Q: What does r²SCAN give for an O vacancy with added 2 H near the interface of amorphous SiO2 on amorphous InGaZnO4 (1.3 Å into the amorphous InGaZnO4 from interface 1) (remark: one site in one model; shallow levels aren't counted; the passivant doesn't stay bonded at the defect; includes a wider rearrangement of the stack)?
A: The stable charge across the gap of amorphous InGaZnO4 is 4 e.